Hf2ZrS3Se3 in P31m, sheet, 3 layers / r2SCAN+D3(BJ) / hole eff. mass (directional harmonic avg.): 0.235 m_0
tetragonal AlInCu$_2$Te$_4$ in I$\bar{4}$2m / HLE17 / hole eff. mass (directional harmonic avg.): 0.277 m_0
orthorhombic Ga$_8$S$_8$TeSe$_3$ in Pmm2 / GGA-PBEsol / hole eff. mass (directional harmonic avg.): 1.939 m_0 / energy of mixing ΔE$_{mix}$ (reference states: Ga$_2$S$_2$Te and Ga$_2$S$_2$Se, both in space group I41md): 1.567 meV/atom
trigonal IrSF in P3m1 / r2SCAN+D3(BJ) / hole eff. mass (directional harmonic avg.): 1.016 m_0
CuGaO2 in Cmcm / r²SCAN (remark: doubtful: two programs disagree under PBEsol) / hole eff. mass (directional harmonic avg.): 3.580 m_0
tetragonal MoAl$_2$O$_6$ in P4$_2$/mnm / r2SCAN-L / hole eff. mass (directional harmonic avg.): 1.819 m_0
Ruddlesden-Popper SnBa$_2$O$_4$ / r²SCAN (remark: doubtful) / hole eff. mass (directional harmonic avg.): 1.853 m_0
Li4Tl2ICl5 in I-42m / HISS (remark: doubtful) / hole eff. mass (directional harmonic avg.): 1.784 m_0